Calculated properties

| crystal | space group | system | functional | remark | result |
|---|---|---|---|---|---|
| ZnInGaO4 | R3m | Sn on In's site, ordered model, charge +1 | GGA-PBEsol | - | on-site force constant of Sn (softest direction) 15.6 eV/Å²; on-site force constant of Sn (intermediate direction) 25.4 eV/Å²; on-site force constant of Sn (stiffest direction) 25.4 eV/Å² |
| As in place of one Rh atom 0.8 Å below the Si-terminated MnP-type RhSi(011) surface | - | axes b < a < c, As relaxes off the site | rev-vdW-DF2 | this method missed its lab check on pure metals; metastable, as the impurity lies lower away from the site; reference state: a whole plane shifted sideways, so it may depend on the slab's size | segregation energy (from the like site 3.3 Å deep, negative if this site is favored) -1.21 eV |